Calculated properties

With r²SCAN+rVV10//rev-vdW-DF2, we obtain for the reaction cymene* → cyclo[C(CH(CH3)2)CHCHC(CH2)CHCH]* + H* on Ru(0001) (cymene: p-cymene) (remark: the same calculation in rev-vdW-DF2 missed its lab check) a reaction barrier measured from the adsorbed reactant of 0.23 eV and a TS energy vs. gas-phase reactant of -3.02 eV.

Calculations on an O atom (bonded to 2 In and 2 Zn; 3.44 Å from the defect) at interstitial H (charge -1; as a hydroxyl; nearest metals Zn at 2.4 Å, Zn at 2.4 Å, Zn at 2.5 Å, In at 2.7 Å and Ga at 2.8 Å) in amorphous-phase InGaZnO$_4$ with r²SCAN (remark: such values missed their lab check; a learned potential made the glass; metals trap two of the electrons, and in HSE06 such forms are almost never as stable as charge +1; includes a lasting rearrangement of the glass) yield a nuclear quadrupole coupling constant C_Q of ¹⁷O of 1.14 MHz and an asymmetry η$_Q$ of the quadrupole coupling tensor of 0.80.

With r²SCAN + transition-state theory, we obtain for H at an interstitial site in a-Ga$_2$O$_3$ (180-atom supercell, sample 8) (remark: a learned potential made the glass; not checked against measurements) a proton/deuteron diffusivity ratio (100 °C) of 2.4, a proton/deuteron diffusivity ratio (200 °C) of 1.9, a proton/deuteron diffusivity ratio (300 °C) of 1.7 and a proton/deuteron diffusivity ratio (400 °C) of 1.6.

With PBEsol ΔSCF on r²SCAN+rVV10 geometries, we obtain for an F atom (bonded to Si, and to Al of the surface) of intact adsorbed SiMe3F on amorphous Al$_2$O$_3$ with 7.2 OH groups/nm² (surface coverage 0.90 nm⁻²) (remark: its lab check passed, but had no case like this; one small patch, and a learned potential made the glass; the surface is metastable, as it has a lower form) a F 1s binding energy (referenced to the vacuum level of the adsorbate-free surface, calibrated to one measured line) of 692.56 eV.

With rev-vdW-DF2, we obtain for the dissociation step *CHOH → *CH + *OH on the Al-terminated (001) facet of theta-phase CuAl$_2$ a TS C···O distance (bond cleavage) of 1.97 Å, a magnitude of the imaginary frequency at the transition state in the rigid-slab approximation of 417 cm^-1, a total net Bader charge of the adsorbed species in the TS geometry of -1.90 e and a zero-point energy correction to the forward activation energy of -0.08 eV.

With r²SCAN+rVV10, we obtain for the reaction O-WF5* + BEt3 → O-WEtF4* + BEt2F (ligand swap with a co-reactant; following O-H* + WF6 → O-WF5* + HF; the grafted W is bonded to one O of the surface) on α-cristobalite SiO2(101) with 4.9 single silanols per nm² (1.63 nm² cell) a Bader charge of the reacting W atom at the transition state of 3.31 e, a Bader charge of the reacting F atom at the transition state of -0.75 e, a Bader charge of the reacting B atom at the transition state of 2.04 e and a Bader charge of the reacting C atom at the transition state of -0.62 e.

Calculations on YAl2Ge2 in P-3m1 (r2SCAN structure) with HSE yield a ρλ along the a axis at constant λ of 12.9 ×10⁻¹⁶ Ω m², a ρ₀λ product along c (constant mean free path approximation) of 89.1 ×10⁻¹⁶ Ω m² and a ρλ product (constant mean free path, from the direction-averaged conductivity) of 18.0 ×10⁻¹⁶ Ω m².

Calculations on w-GaN:In with In at 33.3% of cation sites ((0001) epitaxial film, -2% biaxial strain, alloy modeled by one Ga$_{32}$In$_{16}$N$_{48}$ SQS) with LDA (remark: not checked against measurements) yield an open-circuit longitudinal sound velocity along the c axis of 7.45 km s⁻¹.

With r²SCAN+rVV10 with PBEsol's Born charges and ε∞, we obtain for the Ruddlesden–Popper (RP) compound Sr$_2$TiO$_4$ (monodomain epitaxial (001) film, misfit strain +2%, I4/mmm symmetry, a ≤ b in the ideal RP setting, at 0 K and constant strain) (remark: this method missed its lab check; functionals disagree on whether it's polar) a minimum principal static relative permittivity of 17.2, a second-largest eigenvalue of the total (electronic + ionic) dielectric tensor of 2040 and a largest principal static dielectric constant of 2040.

Calculations on C15 Al2Sc in Fd-3m with r²SCAN + Boltzmann transport with electron-phonon scattering (remark: this method missed its lab check) yield an electron-phonon resistivity ρ$_e$-ph at T = 295 K of 15.9 uOhm cm and an electron mean free path λ at 295 K, from the ρλ product and the phonon-limited resistivity of 8.69 nm.

Calculations on the gas-phase dissociation Ir(MeCp)(C2H4) → Ir(C2H4) + MeCp with B2GP-PLYP-D3(BJ)//ωB97X-D3(BJ) (remark: not checked against measurements) yield a D_0 of 4.14 eV.

With r²SCAN, we obtain for an isolated 5.06 nm thick (110) slab of cubic copper in Fm$\bar{3}$m (40-layer slab at 300 K, current in the [1$\bar{1}$0] direction) (remark: not checked against measurements) a ballistic Landauer conductance per unit width at μ − E$_F$ = -0.2 eV of 73.7 G₀/nm, a ballistic Landauer conductance per unit width at μ − E$_F$ = -0.1 eV of 75.0 G₀/nm, a ballistic Landauer conductance per unit width at μ − E$_F$ = +0.1 eV of 75.8 G₀/nm and a ballistic Landauer conductance per unit width at μ − E$_F$ = +0.2 eV of 75.8 G₀/nm.

With HSE, we obtain for a Si vacancy near the SiO$_2$/4H-SiC interface, with SiO$_2$ on both polar faces (0.7 Å into the 4H-SiC from interface 1, the Si face, (0001), of 4H-SiC against SiO2, at a site bonded to 3 C + 1 O) (remark: one site in one model; the defect moves or rebonds away from this site; includes a wider rearrangement of the stack; this method missed its lab check) a +1/0 trap level above the valence band edge of amorphous SiO$_2$ of 4.40 eV and a (+1/0) charge transition level below the CBM of amorphous SiO$_2$ of 3.07 eV.

Calculations on gaseous Fe(CO)3 (name: tricarbonyliron) with CCSD(T)//ωB97X-D3(BJ) (remark: a large triples correction; spin-contaminated) yield an ionization energy (adiabatic) of 7.16 eV.

Calculations on the reaction HfCl4 → HfCl3* + Cl* at a full inhibitor layer of butylamine (bound by BuNH2 + OH* → C4H10N* + H2O; 4.2 per nm²), less one molecule per cell, on amorphous HfO$_2$ with 6.7 OH/nm² (1.19 nm² supercell) with optB88-vdW//r²SCAN+rVV10 (remark: not checked against measurements; an unconfirmed saddle; one patch of a glass that a learned potential made) yield an apparent barrier (transition state vs. separated reactants) of -1.74 eV, an activation barrier from the adsorbed state of 0.22 eV and a shift of the transition-state energy by the inhibitor, inhibited less uninhibited surface, each at its best site of 0.27 eV.

Calculations on the reaction N-TaCl4* + NH3 → N-TaCl3(NH2)* + HCl (co-reactant's ligand exchange; following N-H* + TaCl5 → N-TaCl4* + HCl; the grafted Ta is bonded to one N of the surface; one surface proton has also moved) on β-phase Si$_3$N$_4$(0001) with surface group densities of 6.0 nm⁻² (NH$_2$) and 6.0 nm⁻² (NH) (1.50 nm² surface cell) with RPBE//r²SCAN+rVV10 (remark: not checked against measurements; other bonds change too) yield a net reaction energy including product desorption, from separated reactants to separated products of 0.89 eV, an energy of the adsorbed products relative to the separated reactants, before desorption of 0.59 eV and an E$_{des}$ (product) of 0.29 eV.

Calculations on Ag at the Sn position ($\mathrm{Ag_{Sn}}$) in rutile tin(IV) oxide in P4$_2$/mnm (most stable configuration of each charge state) with HSE (remark: not checked against measurements) yield a relaxation volume for q = -1, E$_F$ at the VBM of 3.7 Å³ and a relaxation volume at charge -1, Fermi level at the bottom of the conduction band of -5.1 Å³.

With LAK on r²SCAN geometries, we obtain for an In atom (bonded to 5 O at 2.05 to 2.27 Å) in amorphous indium gallium zinc oxide with an atomic ratio of In:Ga:Zn = 10:1:1 (no defects, quench #1) (remark: such values missed their lab check, which had only other elements; a learned potential made the glass; the sign means little, as η is near 1) a C_Q(¹¹⁵In) of -180 MHz.

With r²SCAN, we obtain for an ordered substitutional alloy with Sb occupying 1/8 of the N sites in aluminium nitride in P6$_3$mc (wurtzite phase, neutral Al$_8$N$_7$Sb cell with P3m1 symmetry, under uniaxial tensile stress in the [0001] direction) a lateral strain ε$_{lat}$ parallel to [2$\bar{1}$$\bar{1}$0] at 10% axial extension of -1.5 %.

Calculations on the H–vacancy complex in cubic vanadium metal in Im$\bar{3}$m (nearest neighbors of H: 5 V) with r²SCAN (remark: run without spin, though r2SCAN would give the crystal moments) yield a H vibrational energy ħω (lowest of three modes, frozen host lattice) of 101 meV, a second-lowest of the three local vibrational mode energies of H (host atoms fixed) of 101 meV and a highest of the three localised-mode energies of hydrogen (frozen host) of 171 meV.

Calculations on the band of the bend of OH bonded to Ge and Hf (the lower in wavenumber of 2 such; one mode per cell) at the reacting site after the step O-H* + HfCl4 → O-HfCl3* + HCl on Ge(100)-(2×1) surface made up of H–Ge–Ge–OH dimers with all OH groups on one side of the row (cell area 1.3 nm²) with r²SCAN+rVV10 (remark: not checked against measurements; this method's intensities are noisy on Si and Ge, and weak ones by twofold or more; the product may have lower forms) yield an I$_{IR}$ per cell (E ⊥ surface) of 1.5 km/mol.

Calculations on the gas-phase formation of Cl⁻ and CHClBr from the loosely held adduct CHCl$_2$Br⁻ with ωB97M-V//ωB97X-D3(BJ) (remark: not checked against measurements) yield a dissociation energy D_0 of 0.88 eV.

With B3LYP-D4/C-PCM, we obtain for the intermediate in the aqueous cleavage of the B-F bond of [B(OH)2F-F]⁻ by OH⁻ (3 further explicit waters, etchant at 1 mol/L, dissociative path; at this point: with the bond broken and nothing in its place) (remark: continuum solvation is poor at so high a charge) a B–F distance to the leaving group of 4.297 Å.

With r²SCAN+rVV10//rev-vdW-DF2, we obtain for an adlayer of CH3C on Co/Si-terminated CoSi2(110) (1.21 nm² cell) (remark: not checked against measurements; the surface itself rearranges; a forced packing, past saturation; may include the slab's own magnetism) a ΔE$_f$ per adsorbate at 10.7 nm^-2 vs. CH$_4$(g) and H$_2$(g), mean of 2.72 eV.